Computed values

TiSi2O6 (amorphous), one Xe atom, most stable site in a single supercell, center 3.24 Å from the nearest unperturbed host atom, shortest guest–host distance d(Xe–O) = 3.39 Å, static by r2SCAN+rVV10 (remark: a learned potential made the glass; bonds of the glass change) => Bader charge of Xe 0.04 e, largest displacement of an atom of the glass 0.72 Å, strain energy of the glass 0.04 eV